Computed values

Calculations on bis(ethylcyclopentadienyl)ruthenium adsorbed on a full inhibitor layer of bis(dimethylamino)dimethylsilane (bound by SiMe2(NMe2)2 + H* → SiC4H12N* + C2H7N; 2.0 per nm²) on β-phase Si₃N₄(0001) covered by 6.0 OH and 6.0 NH per nm² (1.50 nm² surface unit cell) with HSE06-D3(BJ)//r2SCAN+rVV10 (remark: not checked against measurements; the slab has a lower form) yield a ΔE_ads for the molecularly adsorbed state (negative = stable) of -0.67 eV. With HSE06-D3(BJ)//r2SCAN+rVV10, we obtain for RuO4 adsorbed on a full inhibitor layer of HCOOH (bound by HCOOH + OH* → CHO2* + H2O; 4.1 per nm²), less one molecule per cell, on amorphous SiO₂ surface bearing 4.1 OH groups per nm² (1.45 nm² surface unit cell) (remark: not checked against measurements; one patch of a glass that a learned potential made; the slab has a lower form) a ΔE_ads for the molecularly adsorbed state (negative = stable) of -0.71 eV. Calculations on pinacolborane adsorbed on clean Mo(110) surface (1.12 nm² surface unit cell) with optB88-vdW//r2SCAN+rVV10 (remark: not checked against measurements) yield a ΔE_ads for the molecularly adsorbed state (negative = stable) of -1.79 eV. With optB88-vdW//r2SCAN+rVV10, we obtain for MoF6 adsorbed on a full inhibitor layer of acetic acid (bound by AcOH → C2H3O2* + ½ H2; 7.4 per nm²) on clean W(110) surface (1.48 nm² surface unit cell) (remark: not checked against measurements; the adsorbed precursor is ionized, so this holds only at about one per cell) a ΔE_ads for the molecularly adsorbed state (negative = stable) of -1.64 eV. With optB88-vdW//r2SCAN+rVV10, we obtain for (cyclopentadienyl)trimethoxohafnium adsorbed on a full inhibitor layer of aniline (bound by aniline → C6H6N* + ½ H2; 1.9 per nm²), less one molecule per cell, on bare Ru(0001) (1.57 nm² cell) (remark: not checked against measurements) a ΔE_ads for the molecularly adsorbed state (negative = stable) of -1.54 eV. Calculations on tetrakis(dimethylamido)hafnium adsorbed on a full inhibitor layer of thiophene (bound by thiophene → C4H3S* + ½ H2; 4.7 per nm²), less one molecule per cell, on clean Cu(111) surface (1.48 nm² surface unit cell) with r2SCAN+rVV10 (remark: not checked against measurements) yield a ΔE_ads for the molecularly adsorbed state (negative = stable) of -0.86 eV. With ωB97M-V//r2SCAN+rVV10, we obtain for AsH3 adsorbed on amorphous HfO₂ surface bearing 6.7 OH groups per nm² (1.19 nm² surface unit cell) (remark: not checked against measurements; one patch of a glass that a learned potential made) a ΔE_ads for the molecularly adsorbed state (negative = stable) of -0.59 eV.